Calculated properties

Compound; Space group; Theory; Remark; Result
MoPd; R-3m; WC; doubtful: it includes the strain energy of another functional's geometry; ΔE relative to Pmma 122.0 meV atom⁻¹
HfWO5; Cm; GAM; doubtful: it includes the strain energy of another functional's geometry; formation energy per atom -2.21 eV atom⁻¹